Simulation summary

r2SCAN gives the (100) surface of AgNiO2 in C2/m (15.6 Å film) an ionization potential of 5.36 eV.

MACE-MPA-0+D3(BJ) (machine-learned potential) predicts that Cd4ZnHg3Se4Te4 in Cm, No. 8 has a transverse speed of sound in a polycrystal of 1.337 km/s and an elastic Debye temperature of 142.2 K.

r2SCAN gives the (10-10) facet of TiCu2 in P63/mmc, No. 194 (thickness t = 8.3 Å) a mean distance to the nearest neighbour of 2.500 Å, a distance between the film's outermost nuclei of 7.050 Å and a shortest distance between two atoms of 2.342 Å.

MACE-MPA-0 (machine-learned potential) predicts that Ag6AsPO6 in R3, No. 146 has a transverse speed of sound in a polycrystal of 1.536 km/s and an elastic Debye temperature of 212.5 K.

HSE06 gives Na5AgAs2 in C2/m an onset of strong absorption (10 per μm) of 2.035 eV, a reflectance at 589 nm of 32.24 %, a refractive index at 589 nm of 3.522, an extinction coefficient at 589 nm of 0.585, a refractive index at 193 nm of 1.007 and an extinction coefficient at 193 nm of 1.762.

PET-OMat-S (machine-learned potential) predicts that CoNiAs in F-43m, No. 216 has a lowest optical phonon at the zone centre (negative if imaginary) of 231.9 cm⁻¹.

PBEsol+DMFT predicts that W substituting for Hf in full-Heusler HfNi2Sn in Fm-3m (1 in 8) has a largest lasting moment of a d shell in the paramagnet of 0.046 μB and a largest instantaneous moment of a d shell of 0.977 μB.

r2SCAN gives the (110) facet of RuCuAl2 in Fm-3m, No. 225 (thickness t = 6.3 Å) a density of states within about 0.2 eV of the Fermi level of 0.412 states/eV per atom.

HSE06 predicts that Pb4SnSe5 in R-3m, No. 166 has a lattice constant a of 4.342 Å and a lattice constant c of 53.20 Å.

r2SCAN predicts that the (010) facet of Pd3Ag2Sn in Cmmm, No. 65 (thickness t = 6.1 Å) has a surface energy of 1.25 J/m².

r2SCAN predicts that the (100) facet of Ba2InO3Cl in P4/nmm, No. 129 (thickness t = 4.2 Å) has a calculated band gap of 2.30 eV.

PBEsol predicts that a neutral v_Ge center (site 1 of 6) in SnGe in P3m1, No. 156 (supercell size: 36 atoms) has a mean outward shift of the defect site's first shell of neighbours of -0.484 Å and a largest shift of a host atom of 1.890 Å.

HSE12 gives MnCu2Zn6 in C2/m, No. 12 (remark: not the ground state) a density of states within about 0.2 eV of the Fermi level of 0.227 states/eV per atom, a spin polarisation near the Fermi level of -23.61 % and a largest spin moment on one atom of 4.213 μB.

HSE06 predicts that a neutral v_C center (next to 1 Hf and 5 Ti) in HfTi4C5 in I4/m, No. 87 (supercell size: 40 atoms) has a density of states within about 0.4 eV of the Fermi level of 0.128 states/eV per atom.

optB88-vdW predicts that the (010) surface of Fe2P2O7 in C2/m (12.0 Å film) has a net moment of 0.73 μB per atom.

EAM (force field) predicts that Ti6CoCu5 in C2/m, No. 12 has a shear modulus (Hill average) of 34.29 GPa, a Young's modulus (Hill average) of 93.69 GPa, a Poisson's ratio (Hill average) of 0.366, a longitudinal speed of sound in a polycrystal of 5.080 km/s, a transverse speed of sound in a polycrystal of 2.335 km/s and an elastic Debye temperature of 320.4 K.

PET-OMat-S (machine-learned potential) predicts that a neutral C vacancy (next to 2 Hf, 3 Nb and 1 W) in HfNb4WC4 in P-1 (30-atom cell, from the pure elements) has a defect formation energy of 1.48 eV.

HISS gives a two-dimensional crystal of TaSeTe in P3m1, No. 156 (2-layer stack) a density of states within about 0.2 eV of the Fermi level of 0.538 states/eV per atom.

PBEsol gives NaLiPbGeCl6 in R3, No. 146 a volume of 25.3 Å³ per atom.

MS1 gives stannite Cu2CdGeSe4 in I-42m, No. 121 a calculated gap between filled and empty levels of 0.052 eV.

HSE06 predicts that MgCdTe2 in P1 has a calculated widest gap near the Fermi level of 2.326 eV and a calculated gap between filled and empty levels of 2.326 eV.

WC predicts that MgBe2N2 in P-3m1, No. 164 has a calculated band gap of 4.08 eV.

r²SCAN+SOC predicts that the (10-10) facet of Y3AuAl3Si2 in P-62m, No. 189 (thickness t = 17.9 Å) has a work function of 2.81 eV.

PBEsol predicts that a Br_O center (6-fold site) in Sr6HfO8 in Fm-3m, No. 225 (doped with 12.5% bromine) has a mean distance from the doped site to its 6 nearest neighbours of 3.115 Å and a change in volume per atom of 19.33 %.